DFT results

HfO2(001) (monoclinic, clean surface), surface Hf atom (bonded to 6 O, and to O of the adsorbate; 1.2 Å below the adsorbate-free surface's top heavy atom) beside adsorbed atomic O, adsorption density 0.95 nm⁻² by r²SCAN ΔSCF on r²SCAN+rVV10 geometries (remark: its lab check passed, but had no case like this; the surface is metastable, as it has a lower form; its calibration, in a metal, may not carry over; less sure for a transition metal in a compound) -> core-level Hf 4f7/2 binding energy (from the vacuum level of the adsorbate-free surface, calibrated to one measured line) 22.09 eV